First-principles data

[ωB97X-D3(BJ)] the gas-phase protolysis IrF6 + HI → IrF5I + HF: transition-state entropy at 298 K and 1 bar (relative to the separated reactants, quartet path, step 1 of 2) = -103.7 J/(mol K), zero-point contribution to the transition-state enthalpy (relative to the separated reactants, quartet path, step 1 of 2) = 0.3 kJ/mol
[ωB97X-D3(BJ)] vapor-phase HCHO addition to MoO2I2 producing Mo(HCOO)(OH)I2: transition-state entropy at 298 K and 1 bar (relative to the separated reactants, singlet path, step 2 of 2) = -188.3 J/(mol K), zero-point contribution to the transition-state enthalpy (relative to the separated reactants, singlet path, step 2 of 2) = 3.2 kJ/mol
[ωB97X-D3(BJ)] the gas-phase ligand exchange Ir(acac)(CO)2 + Al(CH3)2Cl → IrCl(CO)2 + Al(acac)(CH3)2, acac: acetylacetonate: transition-state entropy at 298 K and 1 bar (relative to the separated reactants, singlet path, step 1 of 2) = -192.4 J/(mol K), zero-point contribution to the transition-state enthalpy (relative to the separated reactants, singlet path, step 1 of 2) = 2.7 kJ/mol
[ωB97X-D3(BJ)] gas-phase protolysis Mo(CH2CHCH2)Cp(CO)2 + HI → Mo(CH2CHCH2)I(CO)2 + CpH: transition-state entropy at 298 K and 1 bar (relative to the separated reactants, singlet path) = -149.1 J/(mol K), zero-point contribution to the transition-state enthalpy (relative to the separated reactants, singlet path) = 2.0 kJ/mol
[ωB97X-D3(BJ) (ωB97X-V for some structures)] the gas-phase ligand exchange MoOF4 + AlH(CH3)2 → MoH(O)F3 + Al(CH3)2F: transition-state entropy at 298 K and 1 bar (relative to the separated reactants, singlet path, step 2 of 2) = -168.6 J/(mol K), zero-point contribution to the transition-state enthalpy (relative to the separated reactants, singlet path, step 2 of 2) = 8.9 kJ/mol
[ωB97X-D3(BJ)] the gas-phase ligand exchange RhCl(CO)2 + Si2H6 → RhH(CO)2 + SiH3SiH2Cl: transition-state entropy at 298 K and 1 bar (relative to the separated reactants, singlet path, step 2 of 2) = -175.1 J/(mol K), zero-point contribution to the transition-state enthalpy (relative to the separated reactants, singlet path, step 2 of 2) = 5.5 kJ/mol
[ωB97X-D3(BJ)] reaction of Rh(CH2CHCH2)(CO)2 with HI to form RhI(CO)2 and CH3CHCH2 in the gas phase: transition-state entropy at 298 K and 1 bar (relative to the separated reactants, singlet path, step 2 of 2) = -150.2 J/(mol K), zero-point contribution to the transition-state enthalpy (relative to the separated reactants, singlet path, step 2 of 2) = 9.1 kJ/mol
[ωB97X-D3(BJ)] the gas-phase ligand exchange Ru(Me-amd)2(CO)2 + Si2H6 → RuH(Me-amd)(CO)2 + CH3NC(CH3)N(CH3)SiH2SiH3, Me-amd: N,N'-dimethylacetamidinate: transition-state entropy at 298 K and 1 bar (relative to the separated reactants, singlet path, step 1 of 2) = -194.3 J/(mol K), zero-point contribution to the transition-state enthalpy (relative to the separated reactants, singlet path, step 1 of 2) = 8.6 kJ/mol
[ωB97X-D3(BJ)] reaction of IrF6 with HCl to form IrClF5 and HF in the gas phase: transition-state entropy at 298 K and 1 bar (relative to the separated reactants, quartet path, step 2 of 2) = -97.0 J/(mol K), zero-point contribution to the transition-state enthalpy (relative to the separated reactants, quartet path, step 2 of 2) = 6.5 kJ/mol
[ωB97X-D3(BJ)] gas-phase ligand exchange between ScCl3 and SiH2Cl2 to form ScHCl2 and SiHCl3: transition-state entropy at 298 K and 1 bar (relative to the separated reactants, singlet path, step 1 of 2) = -174.0 J/(mol K), zero-point contribution to the transition-state enthalpy (relative to the separated reactants, singlet path, step 1 of 2) = 4.4 kJ/mol
[ωB97X-D3(BJ)] gas-phase ligand exchange Ni(acac)2 + BH3 → NiH(acac) + BH2OC(CH3)(CHC(CH3)(O)), acac: acetylacetonate (remark: a ground state's spin is unsure): transition-state entropy at 298 K and 1 bar (relative to the separated reactants, triplet path, step 2 of 2) = -149.4 J/(mol K), zero-point contribution to the transition-state enthalpy (relative to the separated reactants, triplet path, step 2 of 2) = 8.1 kJ/mol
[ωB97X-D3(BJ)] the gas-phase ligand exchange Ir(MeCp)(chd) + Al(CH3)3 → Ir(CH3)(chd) + Al(MeCp)(CH3)2, chd: 1,3-cyclohexadiene: transition-state entropy at 298 K and 1 bar (relative to the separated reactants, singlet path, step 1 of 2) = -204.6 J/(mol K), zero-point contribution to the transition-state enthalpy (relative to the separated reactants, singlet path, step 1 of 2) = 5.4 kJ/mol
[ωB97X-D3(BJ)] the gas-phase ligand exchange VOCl3 + BH3 → VH(O)Cl2 + BH2Cl: transition-state entropy at 298 K and 1 bar (relative to the separated reactants, singlet path, step 2 of 2) = -149.8 J/(mol K), zero-point contribution to the transition-state enthalpy (relative to the separated reactants, singlet path, step 2 of 2) = 13.6 kJ/mol
[ωB97X-D3(BJ)] gas-phase ligand exchange TiCpCl3 + Al(CH3)3 → Ti(CH3)CpCl2 + Al(CH3)2Cl: transition-state entropy at 298 K and 1 bar (relative to the separated reactants, singlet path, step 2 of 2) = -210.5 J/(mol K), zero-point contribution to the transition-state enthalpy (relative to the separated reactants, singlet path, step 2 of 2) = 7.4 kJ/mol
[ωB97X-D3(BJ)] the gas-phase ligand exchange Ru(C2H5)Cp(CO)2 + AlH3 → RuH(C2H5)(CO)2 + AlH2Cp: transition-state entropy at 298 K and 1 bar (relative to the separated reactants, singlet path, step 1 of 2) = -159.2 J/(mol K), zero-point contribution to the transition-state enthalpy (relative to the separated reactants, singlet path, step 1 of 2) = 6.3 kJ/mol
[ωB97X-D3(BJ) (ωB97X-V for some structures)] gas-phase ligand exchange between WF6 and BH3 to form WHF5 and BH2F: transition-state entropy at 298 K and 1 bar (relative to the separated reactants, singlet path, step 2 of 2) = -118.0 J/(mol K), zero-point contribution to the transition-state enthalpy (relative to the separated reactants, singlet path, step 2 of 2) = 11.7 kJ/mol
[ωB97X-D3(BJ)] the gas-phase silylation Rh(CH2CHCH2)(CO)2 + Si2H6 → Rh(SiH3)(CO)2 + SiH3CH2CHCH2: transition-state entropy at 298 K and 1 bar (relative to the separated reactants, singlet path, step 2 of 2) = -178.5 J/(mol K), zero-point contribution to the transition-state enthalpy (relative to the separated reactants, singlet path, step 2 of 2) = 9.8 kJ/mol
[ωB97X-D3(BJ)] vapor-phase NH3 addition to MoO2Cl2 producing Mo(NH2O)(OH)Cl2 (remark: spin-contaminated): transition-state entropy at 298 K and 1 bar (relative to the separated reactants, singlet path, step 1 of 2) = -137.3 J/(mol K), zero-point contribution to the transition-state enthalpy (relative to the separated reactants, singlet path, step 1 of 2) = 9.1 kJ/mol
[ωB97X-D3(BJ)] gas-phase protolysis Pt(MeCp)(CH3)3 + HI → Pt(MeCp)(CH3)2I + CH4: transition-state entropy at 298 K and 1 bar (relative to the separated reactants, singlet path, step 2 of 2) = -158.8 J/(mol K), zero-point contribution to the transition-state enthalpy (relative to the separated reactants, singlet path, step 2 of 2) = 15.9 kJ/mol
[ωB97X-D3(BJ)] the gas-phase ligand exchange Ru(EtCp)(dmpd) + Al(CH3)3 → Ru(EtCp)(CH3) + Al(dmpd)(CH3)2, dmpd: 2,4-dimethylpentadienyl: transition-state entropy at 298 K and 1 bar (relative to the separated reactants, singlet path, step 1 of 2) = -191.6 J/(mol K), zero-point contribution to the transition-state enthalpy (relative to the separated reactants, singlet path, step 1 of 2) = 1.7 kJ/mol
[ωB97X-D3(BJ)] gas-phase oxidative addition Ru(cod)(CO)2 + H2 → RuH2(cod)(CO)2, cod: 1,5-cyclooctadiene: transition-state entropy at 298 K and 1 bar (relative to the separated reactants, singlet path, step 2 of 2) = -131.5 J/(mol K), zero-point contribution to the transition-state enthalpy (relative to the separated reactants, singlet path, step 2 of 2) = 13.9 kJ/mol
[ωB97X-D3(BJ)] the gas-phase reaction WCl5 + Si(OCH3)(OSiH3)3 → W(OSi(OSiH3)3)Cl4 + CH3Cl, second reactant: a molecular model of a methoxy group; surface modeled: silica: transition-state entropy at 298 K and 1 bar (relative to the separated reactants, doublet path, step 2 of 2) = -205.8 J/(mol K), zero-point contribution to the transition-state enthalpy (relative to the separated reactants, doublet path, step 2 of 2) = -11.0 kJ/mol
[ωB97X-D3(BJ)] gas-phase reaction Ru(C2H5)Cp(CO)2 + SiCl(OSiH3)3 → RuCpCl(CO)2 + Si(OSiH3)3(CH2CH3), second reactant: a molecular model of a chloride; surface modeled: silica: transition-state entropy at 298 K and 1 bar (relative to the separated reactants, singlet path, step 2 of 2) = -233.5 J/(mol K), zero-point contribution to the transition-state enthalpy (relative to the separated reactants, singlet path, step 2 of 2) = 2.4 kJ/mol
[ωB97X-D3(BJ)] gas-phase oxidative addition of CH4 to Ru(dmbd)(CO)2 to give RuH(dmbd)(CH3)(CO)2, dmbd: 2,3-dimethylbutadiene: transition-state entropy at 298 K and 1 bar (relative to the separated reactants, singlet path, step 1 of 2) = -100.0 J/(mol K), zero-point contribution to the transition-state enthalpy (relative to the separated reactants, singlet path, step 1 of 2) = -1.6 kJ/mol